TaCu3Zn2 (space group P4/mmm) | vdW-DF3-opt2 | density of states N(E) averaged over approximately EF ± 0.4 eV 0.413 states/eV per atom
HfO8SiZr2 (space group I-4) | HSE06 hybrid DFT (remark: doubtful: it includes the strain energy of another functional's geometry) | ΔE_mix vs. I41/a ZrHfO4 and I41/a ZrSiO4 -5.625 meV atom⁻¹
CaNbRh2 intermetallic (space group P4/mmm), (110) facet, 8.9 Å thick film | DFT (PBEsol) | calculated band-gap energy 0.00 eV
Au4Cu4Sn intermetallic (space group I4/m), (001) facet, 6.5 Å thick film | DFT (PBEsol) | surface energy σ 1.08 J/m^2
Cs2LiCrBr6 (cesium lithium chromium bromide) (space group P-3m1) | HSE12s | largest on-site spin moment 3.097 Bohr magnetons
BaPdZnSb2 (barium palladium zinc antimonide) (space group P4/nmm), (110) facet, 4.8 Å thick film | HSE03+SOC (remark: doubtful) | density of states N(E) averaged over approximately EF ± 0.2 eV 0.593 states/eV per atom
ScZr5Ru4 (space group P4/mmm), Ta substituting for Zr (site 3 of 3), 1 in 20 | PET-MAD-S 1.6 (machine-learned potential) | substitution energy 0.61 eV
FeCo3B4 (iron cobalt boride) (space group Pm) | r2SCAN meta-GGA | lattice parameter a 3.922 Å | cell length b 3.012 Å | c-axis length 5.199 Å
Ba4NiO8Sb (space group Cmmm), neutral O vacancy (next to 1 Sb), 28-atom supercell, referenced to the pure elements | DFT (PBEsol) | formation enthalpy 3.48 eV
HfZrVS6 (hafnium zirconium vanadium sulfide) (space group R3), freestanding sheet, layer count 1 | rMS-RPBEl (remark: doubtful: it includes the strain energy of another functional's geometry) | heat of formation -1.24 eV per atom
ErSeO3Cl (space group Pnma), (010) surface, 3.5 Å film | DFT (PBEsol) | mean nearest-neighbour distance 1.959 Å | vertical distance between the film's topmost and bottommost nuclei 2.545 Å | minimum interatomic distance 1.712 Å
Hf2WGa2 intermetallic (space group P4/mbm), (100) facet, 6.9 Å thick film | r2SCAN meta-GGA | mean nearest-neighbour distance 2.727 Å | vertical distance between the film's topmost and bottommost nuclei 6.180 Å | minimum interatomic distance 2.662 Å
Be3S3TeZn (space group R3m) | DFT (PBEsol) | mean high-frequency relative permittivity 6.272 | zero-frequency electronic refractive index (directional average) 2.504
InGa2N2As (space group Imm2), (010) surface, 7.3 Å film | vdW-DF3-opt2 | density of states N(E) averaged over approximately EF ± 0.2 eV 0.194 states/eV per atom
SrGaAlSe4 (strontium gallium aluminum selenide) (space group P4/nbm), (101) facet, 12.0 Å thick film | BEEF-vdW (remark: doubtful: it includes the strain energy of another functional's geometry) | surface energy σ 0.57 J/m^2
CdHfTiO5 (cadmium hafnium titanium oxide) (space group Cmc2_1) | DFT (PBEsol) (remark: doubtful) | directional harmonic mean hole mass ⟨1/mh*⟩⁻¹ 5.292 m₀